First-principles data

[DFT-PBEsol] Ga3AlAsSb3 in R3m (remark: without LO-TO splitting): highest zone-center phonon = 318 cm-1
[PET-MAD-S 1.6 (machine-learned potential)] monoclinic TiSi2O6 in C2, No. 5, (001) plane strained biaxially by -0.75% (remark: without LO-TO splitting): highest zone-center phonon = 1058 cm-1